| crystal | space group | case | theory | remark | surface energy [J/m²] | lab value |
|---|---|---|---|---|---|---|
| BaPtSb | No. 187 | (11-20) surface, 6.9 Å thick film | PBE | - | 0.73 | - |
| Li3LaBi2 | P-3m1 | (10-10) surface, 16.2 Å film | LDA (VWN) | doubtful: it includes the strain energy of another functional's geometry | 0.96 | - |
| ordered TaAs<sub>0.5</sub>P<sub>0.5</sub> | No. 187 | (11-20) surface, 10.0 Å thick film | r2SCAN | - | 2.39 | - |
| antifluorite K<sub>2</sub>S | - | (111) surface, 12.7 Å thick film | TPSS | doubtful: it includes the strain energy of another functional's geometry | 0.15 | - |
| CaBrCl | No. 10 | (110) surface, 3.5 Å thick film | PET-OMAD-S+D3(BJ) (machine-learned potential) | - | 0.43 | - |
| B1 NaCl | - | (110) surface, 10.0 Å thick film | PBE | - | 0.32 | NaCl (Fm-3m): surface energy 0.3 J/m² (experimental) |
| PbGe | No. 216 | (110) surface, 13.7 Å thick film | PET-OMat-S (machine-learned potential) | - | 0.47 | - |
| YAl2N3 | Cmc21 | (110) surface, 5.0 Å film | PBEsol | - | 1.68 | - |
| FePd<sub>3</sub> | No. 47 | (110) surface, 6.7 Å thick film | MACE-MPA-0 (machine-learned potential) | - | 1.39 | - |
| In<sub>2</sub>GaP<sub>3</sub> | No. 44 | (010) surface, 12.1 Å thick film | PBEsol | - | 0.72 | - |
| MnP-type PdGe | No. 62 | (010) surface, 5.3 Å thick film | PET-OMAD-S (machine-learned potential) | - | 1.26 | - |
| PbSiC2 | R3m | (11-20) surface, 8.5 Å film | PBE | - | 1.08 | - |
| cubic K<sub>2</sub>PtBr<sub>6</sub> | No. 225 | (111) surface, 5.8 Å thick film | r2SCAN | - | 0.08 | - |
| ordered W<sub>0.5</sub>Mo<sub>0.5</sub> | No. 65 | (010) surface, 6.7 Å thick film | RPBE | doubtful: it includes the strain energy of another functional's geometry | 2.95 | - |
| C40 TaSi2 | P6222 | (0001) surface, 13.2 Å film | PBEsol | doubtful: it includes the strain energy of another functional's geometry | 2.64 | - |
| B2 FeAl | - | (110) surface, 6.0 Å thick film | PET-OMat-S (machine-learned potential) | - | 1.96 | - |
| CaHfO<sub>2</sub>F<sub>2</sub> | No. 160 | (11-20) surface, 7.3 Å thick film | SevenNet-l3i5 (machine-learned potential) | - | 0.45 | - |
| BaSi | No. 63 | (100) surface, 4.9 Å thick film | r2SCAN | - | 0.73 | - |
| YScO<sub>3</sub> | No. 161 | (11-20) surface, 8.3 Å thick film | SevenNet-l3i5 (machine-learned potential) | - | 1.17 | - |
| AlSb | No. 216 | (110) surface, 4.4 Å thick film | PBE | - | 0.45 | - |
| cubic Rb<sub>2</sub>SnBr<sub>6</sub> | - | (111) surface, 12.7 Å thick film | LDA | doubtful: it includes the strain energy of another functional's geometry | 0.09 | - |
| V<sub>2</sub>Cl | No. 21 | (001) surface, 23.0 Å thick film | r2SCAN+rVV10 | doubtful: it includes the strain energy of another functional's geometry | 4.48 | - |
| ilmenite MgTiO<sub>3</sub> | - | (0001) surface, 13.9 Å thick film | PET-OMAD-S (machine-learned potential) | - | 1.10 | - |
| tetrataenite (NiFe) | - | (101) surface, 10.1 Å thick film | PBEsol | - | 2.52 | - |